Simulation summary

CaBr2 [Pnnm, No. 58], same cell size and shape as CaCl2 by PET-OMAD-S (machine-learned potential) => Voigt–Reuss–Hill shear modulus 7.49 GPa, Hill Young's modulus E_H 21.34 GPa, ν_VRH 0.424, longitudinal sound velocity v_l (polycrystalline) 3.764 km/s, S-wave velocity of the polycrystalline material 1.369 km/s, Debye temperature from elastic constants 153.0 K
SnFe3 [Fm-3m, No. 225] by PET-OMat-S (machine-learned potential) => Voigt–Reuss–Hill shear modulus 34.15 GPa, Hill Young's modulus E_H 91.83 GPa, C11 107.8 GPa, C12 93.90 GPa, C44 83.47 GPa, ν_VRH 0.345
AlGa2As3 [I-4m2, No. 119] by GFN1-xTB (tight binding) => Voigt–Reuss–Hill shear modulus 28.71 GPa, Hill Young's modulus E_H 74.13 GPa, C11 102.4 GPa, C12 28.89 GPa, C13 46.43 GPa, C33 84.12 GPa
Rb2BrI [P4/mmm], on the lattice of Cs2BrI by PET-MAD-S 1.6+D3(BJ) (machine-learned potential) => Voigt–Reuss–Hill shear modulus 4.53 GPa, Hill Young's modulus E_H 11.53 GPa, C11 26.92 GPa, C12 -0.97 GPa, C13 -0.56 GPa, C33 26.16 GPa
PtMo3 [Pm-3m, No. 221] by EAM (force field) => Voigt–Reuss–Hill shear modulus 27.87 GPa, Hill Young's modulus E_H 77.29 GPa, C11 130.2 GPa, C12 105.7 GPa, C44 47.84 GPa, ν_VRH 0.387
SnS2 [I-42d, No. 122] by r2SCAN+rVV10 => Voigt–Reuss–Hill shear modulus 11.26 GPa, Hill Young's modulus E_H 28.33 GPa, energy relative to the Fd-3m phase 110.3 meV atom⁻¹, ν_VRH 0.258, longitudinal sound velocity v_l (polycrystalline) 3.035 km/s
MoAsBr [R3m, No. 160] by PET-MAD-S 1.6+D3(BJ) (machine-learned potential) => Voigt–Reuss–Hill shear modulus 26.13 GPa, Hill Young's modulus E_H 68.14 GPa, C11 167.0 GPa, C12 50.69 GPa, C13 21.71 GPa, C33 64.83 GPa
ZrHf2CN2 [I4/mmm, No. 139] by PET-OMat-S (machine-learned potential) => Voigt–Reuss–Hill shear modulus 157.7 GPa, Hill Young's modulus E_H 388.5 GPa, C11 446.0 GPa, C12 171.8 GPa, C13 109.9 GPa, C33 494.7 GPa
Ba2TiWO6 [P4/mmm] by SevenNet-l3i5 (machine-learned potential) => Voigt–Reuss–Hill shear modulus 70.58 GPa, Hill Young's modulus E_H 183.9 GPa, C11 248.6 GPa, C12 115.6 GPa, C13 102.5 GPa, C33 262.4 GPa
Al2Ga2SbBi3 [Pm, No. 6] by MACE-MPA-0 (machine-learned potential) (remark: doubtful: it relaxed to a cell whose proportions differ from the given one's by over 8%) => Voigt–Reuss–Hill shear modulus 8.64 GPa, Hill Young's modulus E_H 21.57 GPa, ν_VRH 0.248, longitudinal sound velocity v_l (polycrystalline) 2.017 km/s, S-wave velocity of the polycrystalline material 1.168 km/s, Debye temperature from elastic constants 123.0 K
VNb2TaN4 [R3m, No. 160] by PET-OMat-S (machine-learned potential) => Voigt–Reuss–Hill shear modulus 80.00 GPa, Hill Young's modulus E_H 217.3 GPa, C11 344.9 GPa, C12 220.2 GPa, C13 205.3 GPa, C33 345.5 GPa
rock-salt LaP [Fm-3m] by PBEsol => Voigt–Reuss–Hill shear modulus 46.58 GPa, Hill Young's modulus E_H 116.5 GPa, C11 181.3 GPa, C12 26.41 GPa, C44 32.71 GPa